First-principles data

compound, symmetry, method, result
Eu1 Ni2 Si2, I4/mmm, DFT-r2SCAN, Bader partial charge averaged over Eu sites 1.38 e; Bader partial charge averaged over Ni sites -0.52 e; Bader partial charge averaged over Si sites -0.17 e
F6 Li1 Tl1 Zr1, P3̄1c, DFT-r2SCAN, Bader partial charge averaged over Li sites 0.92 e; Bader partial charge averaged over Tl sites 0.93 e; Bader partial charge averaged over Zr sites 2.86 e; Bader partial charge averaged over F sites -0.79 e
Co2 Ir1 Ni1, I4̄m2, DFT-r2SCAN, Bader partial charge averaged over Co sites 0.34 e; Bader partial charge averaged over Ni sites 0.05 e; Bader partial charge averaged over Ir sites -0.73 e
B2 Fe1 Mg2 Ni5, P4/mbm, DFT-r2SCAN, Bader partial charge averaged over Mg sites 1.62 e; Bader partial charge averaged over Fe sites 0.27 e; Bader partial charge averaged over Ni sites -0.52 e; Bader partial charge averaged over B sites -0.46 e
C₁₂H₁₄Cr₂N₂O₇, P2₁, r2SCAN+rVV10, Bader partial charge averaged over N sites -1.33 e; Bader partial charge averaged over H sites 0.14 e; Bader partial charge averaged over Cr sites 2.16 e; Bader partial charge averaged over C sites 0.21 e; Bader partial charge averaged over O sites -0.87 e
Au4 Ba7 Pd1, Cm, DFT-r2SCAN, Bader partial charge averaged over Ba sites 1.11 e; Bader partial charge averaged over Pd sites -1.59 e; Bader partial charge averaged over Au sites -1.54 e
Cs1 K3 Te2, Pmc2₁, r2SCAN+rVV10, Bader partial charge averaged over Cs sites 0.72 e; Bader partial charge averaged over K sites 0.77 e; Bader partial charge averaged over Te sites -1.52 e
Na2CrSnBr6, P1, r2SCAN+U+rVV10, Bader partial charge averaged over Na sites 0.87 e; Bader partial charge averaged over Cr sites 1.29 e; Bader partial charge averaged over Sn sites 1.20 e; Bader partial charge averaged over Br sites -0.71 e
K1 O6 Te1 V1, P3̄1c, DFT-r2SCAN, Bader partial charge averaged over K sites 0.90 e; Bader partial charge averaged over V sites 2.37 e; Bader partial charge averaged over Te sites 3.41 e; Bader partial charge averaged over O sites -1.11 e
Al3 Ru4 Ti1, I4/mmm, DFT-r2SCAN, Bader partial charge averaged over Ti sites 1.49 e; Bader partial charge averaged over Ru sites -1.86 e; Bader partial charge averaged over Al sites 1.98 e
Hf1 P1 Sb1 Zr1, P3̄m1, DFT-r2SCAN, Bader partial charge averaged over Hf sites 1.63 e; Bader partial charge averaged over Zr sites 1.58 e; Bader partial charge averaged over Sb sites -1.28 e; Bader partial charge averaged over P sites -1.93 e
Mg1 Se4 Sn2, C2, r2SCAN+rVV10, Bader partial charge averaged over Mg sites 1.64 e; Bader partial charge averaged over Sn sites 1.12 e; Bader partial charge averaged over Se sites -0.97 e
Al1 F6 Mg1, Fm3̄m, DFT-r2SCAN, Bader partial charge averaged over Mg sites 1.81 e; Bader partial charge averaged over Al sites 2.65 e; Bader partial charge averaged over F sites -0.74 e
Ge2 Na3 Pa1 Te6, C2/m, r2SCAN+rVV10, Bader partial charge averaged over Na sites 0.85 e; Bader partial charge averaged over Pa sites 1.90 e; Bader partial charge averaged over Ge sites 0.54 e; Bader partial charge averaged over Te sites -0.92 e
As1 Bi6 O12, R3̄, DFT-r2SCAN, Bader partial charge averaged over Bi sites 1.99 e; Bader partial charge averaged over As sites 2.81 e; Bader partial charge averaged over O sites -1.23 e
Br15 La10 Re2, P1̄, r2SCAN+rVV10, Bader partial charge averaged over La sites 1.55 e; Bader partial charge averaged over Re sites -2.18 e; Bader partial charge averaged over Br sites -0.74 e